Calculations on an O vacancy with added N near the interface of amorphous HfO2 on amorphous SiO2 (2.7 Å into the amorphous HfO2 from interface 1) with HSE06 (remark: one site in one model; a metastable level; this method missed its lab check) yield a Fermi level above the amorphous HfO₂ VBM at which charge states +1 and 0 have equal formation energy of 2.24 eV and a Fermi level above the amorphous HfO₂ VBM at which charge states 0 and -1 have equal formation energy of 2.24 eV.
Calculations on the Sc_Hf-F_O associate in orthorhombic HfO₂ (hafnium dioxide) (Pca2₁) (charge +1, spin 1/2, on the O site with 3 Hf at a mean 2.10 Å, about C1 symmetry, nucleus: O with 3 Hf at 2.03 to 2.23 Å, 2.56 Å from the atom with the most spin) with r²SCAN on HSE06 geometries (remark: a lower, rearranged state exists; the electron may be partly the host's own) yield a ¹⁷O nuclear quadrupole coupling e²Qq/h of 2.10 MHz and an atomic spin population (Voronoi partitioning) of 0.128 electrons.
Calculations on the band of the bend of OH bonded to Si (mixed with the motion of the slab's own bonds; Si-O stretch of OH bonded to Si; the lower in wavenumber of 2 such; 2 modes per cell) at the reacting site before the step O-HfCl3* + N2H4 → O-HfCl2(NHNH2)* + HCl (earlier: HfCl4 binds at O-H and loses Cl as HCl) on α-cristobalite SiO2(101) with 4.9 single silanols per nm² (1.6 nm² cell) with r²SCAN+rVV10 (remark: not checked against measurements; less sure, as it couples to atoms that were held) yield an IR band intensity per simulation cell (electric field along the surface normal) of 110 km/mol.
With HSE06 on r²SCAN+rVV10 geometries, we obtain for an isolated slab with 8 metal-atom layers built from bulk ferroelectric Pca21 ZrO₂ in the (011) orientation (spontaneous polarization along c, positive termination gains 1 Cl⁻ and negative termination gains 1 H⁺, both per 38 Å²) (remark: not checked against measurements; the bare film is only metastable) a reaction energy relative to the bare film per pair of charges added to the surfaces, with uptake of HCl (negative if favorable) of -2.854 eV.
With HSE06 ΔSCF on r²SCAN+rVV10 geometries, we obtain for a surface O atom (bonded to H and Al, and to Al of the adsorbate; accepting an H bond from O; level with the adsorbate-free surface's top heavy atom) beside reacted AlMe3 (split into C2H6Al (on Al and O) and CH3 (on Al)) on hydroxylated α-Al₂O₃(11̄02) substrate with 4.1 × 10¹⁴ terminal and 4.1 × 10¹⁴ bridging OH groups per cm² (θ = 0.82 nm⁻²) (remark: its lab check passed, but had no case like this; other products may be lower) a binding energy E_b of the oxygen 1s level with respect to the vacuum level of the surface without adsorbates (calibrated to one measured line) of 538.07 eV and a ΔE_B(O 1s) relative to the substrate line of 2.31 eV.
With HSE06, we obtain for the V_O-C_O associate in ordered Hf₀.₅Zr₀.₅O₂ (Pc) (polar orthorhombic phase, Hf and Zr in alternate (001) planes, charge -1, spin 1/2, on the O site with 1 Hf and 2 Zr at a mean 2.11 Å and the O site with 2 Hf and 2 Zr at a mean 2.19 Å, about C1 symmetry, nucleus: Hf with 6 O at 2.09 to 2.29 Å and 1 C at 2.15 Å, 6.35 Å from the atom with the most spin) (remark: this charge is never the stable one) an atomic spin population (Voronoi partitioning) of 0.018 electrons, a PAW-sphere s spin population of the atom of 0.001 electrons, an atomic p spin population ρ_p (PAW sphere) of 0.001 electrons and an integrated d spin density inside the atomic PAW sphere of 0.015 electrons.
With harmonic transition-state theory on rev-vdW-DF2, we obtain for the reaction Mo((CH3)3CN)2(N(CH3)2)2* → Mo(CH3C(CH2)(CH3)N)((CH3)3CN)(N(CH3)2)2* + H* on Mo(321) precovered with 7.8 H per nm² (cell cross-section 1.67 nm^2) (remark: this method missed its lab check on clean surfaces' barriers; may be too fast, as any rise to the separated fragments isn't counted) a 200 °C forward rate constant, log10(k/s⁻¹) of 7.8, a 300 °C forward rate constant, log10(k/s⁻¹) of 8.6, a 400 °C forward rate constant, log10(k/s⁻¹) of 9.2 and a log10(reaction probability per collision from the gas) at 300 °C, site blocking by the layer ignored of 0.0.
Calculations on the Zn_Si-Bi_Si associate in Si (silicon) (charge 0, spin 1/2, about Cs symmetry, nucleus: Bi with 3 Si at 2.61 to 2.63 Å and 1 Zn at 2.66 Å, part of the defect, 3.82 Å from the atom with the most spin) with r²SCAN on HSE06 geometries (remark: probably depends on the cell's size; rough, as it's sensitive to the k-mesh; the isotropic part lacks core polarization) yield an isotropic ²⁰⁹Bi hyperfine coupling a of -28.9 MHz and an anisotropic ²⁰⁹Bi hyperfine constant b (A∥ = a + 2b) of 9.58 MHz.